First-principles data

crystal, space group, case, measured, method, remark, result
ErCl₃ (erbium(III) chloride), R32, -, "ErCl3 (monoclinic, C2/m): density = 3.77 g/cm³ (298 K, X-ray density)", vdW-DF3-opt2, -, density 4.04 g/cm³; energy above competing phases 34 meV/atom
Cu₃O₄, Cmmm, -, -, r2SCAN+rVV10, -, energy of formation -0.6 eV per atom
LaYMn₂O₆, R3, start: HSE06, -, spin-polarised G0W0@HSE06, -, margin from the conduction edge up to the lowest empty d level by G0W0 from HSE06 0.00 eV
KV8O20, Pmm2, -, -, r2SCAN+U, the magnetic order is undecided, largest atomic moment 0.22 μB; magnetisation 0.03 T; size of the spin polarisation at Fermi level 89 %; lead of parallel spins over the best other order 0.0 meV per magnetic atom